We ran HSE06 on GaSiTe [R-3m] and found that its calculated layer band gap is 2.02 eV.
When MnAgP2Se6 [C2] is calculated with r2SCAN+rVV10, the calculated layer band gap is 0.00 eV and the calculated layer gap of one spin is 1.87 eV.
When SnGeSe2 [Pmc2_1] is calculated with HSE06, the calculated layer band gap is 1.60 eV.
When RhI3 [C2/m] is calculated with HSE06, the calculated layer band gap is 2.24 eV.
We ran HSE06 on SrPb3I8 [R-3m] and found that its calculated layer band gap is 3.50 eV.
We ran HSE06 on C8H24Cu5N34 [P-1] and found that its calculated layer band gap is 2.48 eV.
When Pa2CCl2 [R-3m] is calculated with r2SCAN+rVV10, the calculated layer band gap is 0.00 eV.
When LaHAt2 [P63/mmc] is calculated with HSE06, the calculated layer band gap is 3.81 eV.
We ran HSE06 on In2SiSeS2 [P-1] and found that its calculated layer band gap is 2.71 eV.
When Au2SiS3 [Cmc2_1] is calculated with HSE06, the calculated layer band gap is 2.79 eV.
We ran HSE06 on C2H3BF4LiN [P21/c] and found that its calculated layer band gap is 8.67 eV.
When C8H8BiCl3N4 [P-1] is calculated with r2SCAN+rVV10, the calculated layer band gap is 2.64 eV, the calculated layer least direct gap is 2.66 eV and the calculated layer band gap with spin-orbit coupling is 2.62 eV.